Simulation summary

| Crystal | Space group | Case | Functional | Remark | Result | lab value |
|---|---|---|---|---|---|---|
| BaLa₃W₈Si₈C₄ | #123 | - | DFT-r2SCAN | - | γ (most stable face and termination) 0.39 J/m2; work function of the most stable termination of the lowest-energy surface 2.29 eV | - |
| (103)-oriented InIr₃Te₂S₃ surface | #19 | - | r²SCAN+rVV10 | - | surface energy 1.17 J/m2 | - |
| (0001)-oriented W₂Au₂C surface | #166 | - | DFT-r2SCAN | - | surface energy 1.21 J/m2 | - |
| LaMg₂TaO₆ | #86 | - | DFT-r2SCAN | - | calculated density 6.57 g/cc; energy relative to competing phases 39 meV per atom; cohesive energy E_c 6.49 eV atom⁻¹ | - |
| (101)-oriented Al₂VO₄ surface | #74 | - | DFT-r2SCAN | may be polar | surface energy 1.06 J/m2 | - |
| MgHgTe₂ | #122 | - | DFT-HSE06 | - | computed lowest direct bandgap 1.63 eV | - |
| FeVO4 | Cmcm | - | r²SCAN+U | - | computed electronic band gap with the voids filled by Li atoms 2.00 eV | - |
| Fe2O3 | C2/m | - | r²SCAN+U | - | computed energy band gap 2.24 eV | Fe2O3 (hematite, R-3c): band gap 2.2 eV |
| Cu19Sn20I | P3m1 | - | r²SCAN+rVV10 | - | formation energy -0.01 eV atom⁻¹ | - |
| ThZrBi | #12 | - | r²SCAN+rVV10 | - | shear modulus of elasticity 35 GPa; Young's modulus (Y) 93 GPa | - |
| KLaTh2Te4 | R-3m | (01-15) surface | DFT-PBEsol | - | vacuum work function 2.79 eV | - |
| Sr₃₉LaCu₁₅CdO₆₄ | #1 | - | r²SCAN+U | - | calculated density 5.48 g/cc; energy relative to competing phases 47 meV per atom | - |
| (0001)-oriented KBe₄P₃ surface | #166 | - | DFT-r2SCAN | - | surface energy 0.63 J/m2 | - |
| Ca₂TeS | #166 | - | r²SCAN+rVV10 | - | formation energy -2.15 eV atom⁻¹ | - |
| K₂TiO₃ (potassium metatitanate) | #9 | - | DFT-r2SCAN | - | calculated density 2.69 g/cc; energy relative to competing phases 53 meV per atom; cohesive energy E_c 5.08 eV atom⁻¹ | K2TiO3 (orthorhombic, Cmcm): density 3.1 g/cm³ (298 K) |
| CsMg4Ga5Te12 | P1 | - | DFT-r2SCAN | - | calculated density 4.68 g/cc; energy relative to competing phases 0 meV per atom; cohesive energy E_c 2.97 eV atom⁻¹ | - |
| Li₈Ga₂As₂S₃ | #164 | - | DFT-r2SCAN | - | formation energy -1.13 eV atom⁻¹ | - |
| CuCo7(TeO4)(SO4)7 | P1 | - | r²SCAN+U | - | bulk modulus K 76 GPa | - |
| GaAlO₃ | #161 | ion: O, by: vacancy, directions: 1 | HSE06 (on a learned potential's structures, which DFT didn't relax again where its forces were small, with any size correction from that potential's own relaxations, and in HSE06's lattice) | here with no correction for the supercell's size | activation energy for oxygen migration by the vacancy mechanism along the most favourable path, calculated with HSE06 1.48 eV | - |
| SbAsTe3 | C2/m | - | DFT-HSE06 | - | computed lowest direct bandgap 1.03 eV | - |
| Tl4ZrO4 | P-1 | - | DFT-r2SCAN | - | m*_e along the lightest axis 0.56 m_0; electron effective mass in the heaviest direction 4.08 m_0; energy separation to the next conduction band at the CBM 0.45 eV; smallest vertical gap to the next band up among states near the conduction band edge 0.01 eV; splitting between the spin-up and spin-down conduction band minima 0.00 eV; m_h* along the lightest direction 1.01 m_0 | - |
| Hg₈Cd₇PtO₁₆ | #14 | - | DFT-HSE06 | - | calculated density 8.95 g/cc; energy relative to competing phases 53 meV per atom | - |
| (10-18)-oriented Hf₂BN surface | #194 | - | DFT-r2SCAN | - | surface energy 2.45 J/m2 | - |
| Cs₂Ba₄Sc₂₀Hf₂Ge₆N₁₇ | #139 | - | DFT-r2SCAN | - | energy relative to competing phases 88 meV per atom; cohesive energy E_c 5.68 eV atom⁻¹; D(E_F) 0.21 per eV per atom | - |